First-principles data

Q: What does r2SCAN give for rhombohedral InAg2RhSc4 [R-3m, rhombohedral]?
A: The volume-normalised absorption cross-section of a small spherical particle in water over 400–700 nm is 20 μm²/μm³ and the volume-normalised absorption cross-section of a small spherical particle in water over 700–1350 nm is 8.0 μm²/μm³.

Task: estimate the r2SCAN result for monoclinic ReBa2TlN4 [P21/m, monoclinic].
Answer: DOS effective mass m_d* of the conduction band 0.89 mₑ, conduction-band effective DOS at 300 K 2.1e+19 cm⁻³, splitting between the lowest and second-lowest conduction bands 0.59 eV, hole effective mass 2.0 mₑ, effective hole mass for density of states calculations 6.8 mₑ and effective valence band density of states (300 K) 4.4e+20 cm⁻³

Task: estimate the r2SCAN result for orthorhombic Zn3Co2Y [Imma, orthorhombic].
Answer: bulk modulus 108 GPa

Task: estimate the r2SCAN result for TiNi6Sn [P4/mmm].
Answer: mean Bader atomic volume of titanium 8.9 Å³, mean Bader atomic volume of nickel 12.0 Å³ and mean Bader atomic volume of tin 14.7 Å³

Task: estimate the r2SCAN+U result for triclinic PtFeLa2O6 [P-1, triclinic].
Answer: number of 5d electrons per lanthanum atom in filled states 1.1, La 5d-band center vs. VBM (occupied states) -4.28 eV, number of 4f electrons per lanthanum atom in filled states 0.2, La 4f-band center vs. VBM (occupied states) -3.34 eV, number of 3d electrons per iron atom in filled states 6.1 and Fe 3d-band center vs. VBM (occupied states) -3.54 eV

Q: What does r2SCAN give for tetragonal Ga6Au2Ba [P4/mmm, tetragonal]?
A: The calculated band gap E_g is 0.00 eV.

Q: What does r2SCAN give for tetragonal AlNi7Sb2As2 [I4/mmm, tetragonal]?
A: The real permittivity ε′ at 633 nm is -8.6 and the optical dielectric constant (imaginary part, 633 nm) is 19.

Q: What does r2SCAN+rVV10 give for rhombohedral Zr3Hf2P2Te4 [R-3m, rhombohedral]?
A: The Im ε_inter at ħω = 3 eV is 13 and the Im ε_inter at ħω = 5 eV is 8.7.

Task: estimate the r2SCAN shifted to the HSE06 gap result for monoclinic GdSO5H [P21/c, monoclinic].
Answer: direct absorption onset at α = 1 μm⁻¹ 7.74 eV, calculated optical absorption onset relative to E_g 0.25 eV, direct absorption onset at α = 10 μm⁻¹ 7.90 eV, absorption coefficient at 589 nm from direct transitions 0.00 per μm and theoretical maximum power conversion efficiency of a 0.5 μm thick solar cell from direct absorption 0.0 %

Task: estimate the r2SCAN result for ScHfAu [P4mm].
Answer: net magnetic moment μ 0.00 μ_B/atom

Q: What does r2SCAN give for monoclinic Al3La2Si2 [C2/m, monoclinic]?
A: The real permittivity ε′ at 633 nm is 1.5 and the optical dielectric constant (imaginary part, 633 nm) is 27.

Q: What does r2SCAN give for tetragonal RuScLaSi2 [I-4m2, tetragonal]?
A: The formation enthalpy is -0.79 eV atom⁻¹.

Task: estimate the r2SCAN result for TaNb6W3 [P21/m].
Answer: mean Bader atomic volume of tantalum 18.5 Å³, mean Bader atomic volume of niobium 15.7 Å³ and mean Bader atomic volume of tungsten 20.0 Å³

Task: estimate the r2SCAN result for tetragonal CuNaSe [P4/nmm, tetragonal].
Answer: abs(C_Q) for Cu 1.90 MHz, maximum copper nuclear quadrupole resonance (NQR) frequency 0.951 MHz, V_zz at the Se nucleus 4.48 ×10²¹ V/m² and η_Q(Se) 0.00

Task: estimate the r2SCAN+rVV10 result for orthorhombic HgBr2 [Cmc21, orthorhombic].
Answer: average electron effective mass 0.39 mₑ

Task: estimate the r2SCAN result for tetragonal CuNbGe [P4/nmm, tetragonal] (remark: metallic, and in good metals electrons carry most of the heat).
Answer: Pugh's ductility index (B/G) 2.15, speed of longitudinal sound waves 5.80 km/s, transverse acoustic velocity 3.11 km/s, average sound velocity 3.47 km/s, θ_Debye 421 K and minimum lattice thermal conductivity 1.1 W/m-K

Task: estimate the r2SCAN result for hexagonal InCu2Sc [P63/mmc, hexagonal].
Answer: shortest Cu–Cu distance 2.32 Å, minimum copper–indium bond distance d_min 2.64 Å and minimum scandium–copper bond distance d_min 2.70 Å

Task: estimate the r2SCAN+rVV10 result for monoclinic IrBa6P2I3 [C2/m, monoclinic].
Answer: average QTAIM charge of Ba 1.30 e, average QTAIM charge of Ir -1.67 e, average QTAIM charge of P -1.85 e and average QTAIM charge of I -0.81 e

Task: estimate the r2SCAN result for orthorhombic RuCeB2 [Pnma, orthorhombic].
Answer: formation enthalpy -0.61 eV atom⁻¹

Task: estimate the r2SCAN result for tetragonal SnHfO4 [I41md, tetragonal].
Answer: shear modulus of elasticity 101 GPa, Young's modulus E 262 GPa, Poisson coefficient 0.30, calculated density 8.09 g/cc, bulk modulus under hydrostatic loading 213 GPa and A^U 1.6

Q: What does r2SCAN+rVV10 give for orthorhombic P [Pmna, orthorhombic]?
A: The number of 3p electrons per phosphorus atom in filled states is 3.3 and the centroid of the occupied P 3p PDOS (E_F = 0) is -4.99 eV.

Q: What does r2SCAN give for tetragonal Pd6MnNb [P4/mmm, tetragonal]?
A: The resistivity × MFP, worst axis is 57.3 ×10⁻¹⁶ Ω m² and the spin polarisation of the current is 23 %.

Q: What does r2SCAN+rVV10 shifted to the HSE06 gap give for monoclinic Sr3Ba2Sb4 [P21/c, monoclinic]?
A: The index of refraction at 589 nm along a principal axis tilted 52° from a is 3.74, the refractive index n along [010] at λ = 589 nm is 3.99 and the n at 589 nm along the indicatrix axis 29° from the crystallographic c axis is 4.08.

Task: estimate the r2SCAN result for rhombohedral HfNa2Te3O12 [R-3m, rhombohedral].
Answer: abs(C_Q) for Hf 716 MHz, maximum hafnium nuclear quadrupole resonance (NQR) frequency 153 MHz, V_zz at the Te nucleus -16.2 ×10²¹ V/m² and η_Q(Te) 0.38

Task: estimate the r2SCAN result for tetragonal AlGa5In [P4/mmm, tetragonal].
Answer: reflectance at 450 nm 88 %, reflectance at 550 nm 87 %, reflectance at 633 nm 88 % and reflectance at 650 nm 88 %

Q: What does r2SCAN give for orthorhombic Ga5Ni4La2 [Fmmm, orthorhombic]?
A: The average interband contribution to Im(ε) in the 800–2500 nm range is 34.

Task: estimate the r2SCAN result for tetragonal Ta5HfB4 [P4/m, tetragonal].
Answer: volume-normalised absorption cross-section of a small spherical particle in water over 400–700 nm 12 μm²/μm³ and volume-normalised absorption cross-section of a small spherical particle in water over 700–1350 nm 6.4 μm²/μm³

Q: What does r2SCAN give for Ni3RhPd [P-1]?
A: The resistivity × MFP, worst axis is 10.1 ×10⁻¹⁶ Ω m² and the spin polarisation of the current is 25 %.

Q: What does r2SCAN+rVV10 give for NH4CuPO4·H2O [P21/c]?
A: The DOS effective mass m_d* of the conduction band is 13 mₑ, the conduction-band effective DOS at 300 K is 1.2e+21 cm⁻³, the separation between the lowest conduction band and the next one of the same spin is 0.05 eV, the absolute energy difference between the majority- and minority-spin conduction band edges is 0.08 eV, the hole effective mass is 28 mₑ and the in-plane hole effective mass m*_h,∥ is 19 mₑ.

Q: What does r2SCAN give for α-V3S?
A: The reflectance at 450 nm is 59 %, the reflectance at 550 nm is 61 %, the reflectance at 633 nm is 63 % and the reflectance at 650 nm is 64 %.

Q: What does r2SCAN+rVV10 shifted to the HSE06 gap give for C6H16Cl2N2 [P21/c]?
A: The long-wavelength refractive index is 1.60, the high-frequency relative permittivity is 2.56, the refractive index at a wavelength of 589 nm is 1.62, the Δn(λ → ∞) is 0.011, the birefringence (λ = 589 nm) is 0.012 and the Abbe number is 60.

Q: What does r2SCAN give for rhombohedral PuPbF6 [R-3m, rhombohedral]?
A: The convex hull distance ΔE_hull is 74 meV atom⁻¹, the cohesive energy E_c is 4.74 eV atom⁻¹, the calculated density is 4.81 g/cc and the formation energy with SOC is -3.293 eV atom⁻¹.